Computed values

| compound | system | method | remark | hydrogen/deuterium rate ratio of the forward reaction at 125 °C | hydrogen/deuterium rate ratio of the forward reaction at 400 °C | reverse H/D kinetic isotope effect at 125 °C | reverse H/D kinetic isotope effect at 400 °C |
|---|---|---|---|---|---|---|---|
| N vacancy near the pseudomorphic Al₀.₂₅Ga₀.₇₅N/GaN(0001) interface | 6.0 Å into the Al0.25Ga0.75N from interface 1, the Ga face, (0001), of GaN against Al0.25Ga0.75N, total charge +2, reaction: H in the N vacancy → the vacancy + H on a nearby anion | r²SCAN + harmonic transition-state theory | one path at one site in one model; only H's modes are counted; no tunnelling; not checked against measurements | 1.2 | 1.3 | 4.1 | 2.4 |
| O vacancy in the vicinity of the a-SiO₂/a-Hf₀.₅Zr₀.₅O₂ interface | 2.7 Å into the amorphous Hf0.5Zr0.5O2 from interface 1, total charge +1, reaction: H in the O vacancy → the vacancy + H on a nearby anion | r²SCAN + harmonic transition-state theory | one path at one site in one model; only H's modes are counted; no tunnelling; not checked against measurements | 0.7 | 1.0 | 1.6 | 1.4 |
| regular Si-O bond near the interface of SiO₂ on Si₀.₇₅Ge₀.₂₅(001) strained to Si | 0.8 Å into the amorphous SiO2 from interface 1, total charge 0, reaction: Si-O + HF → Si-F + H-O | r²SCAN + harmonic transition-state theory | one path at one site in one model; only H's modes are counted, with one too many at the saddle; no tunnelling; not checked against measurements | 1.8 | 1.4 | 2.1 | 1.5 |